Calculated properties

Calculations on an O atom (bonded to 1 Ga and 3 Zn; 3.76 Å from the defect) at an O vacancy (charge 0; the missing O was bonded to 1 In, 1 Ga and 2 Zn; nearest metals Ga at 1.5 Å, Zn at 1.7 Å, In at 2.3 Å, Zn at 2.6 Å and Zn at 3.3 Å) in a-InGaZnO₄ with LAK on r²SCAN geometries (remark: such values missed their lab check; a learned potential made the glass) yield a ¹⁷O quadrupole coupling C_Q (eQV_zz/h) of 2.10 MHz.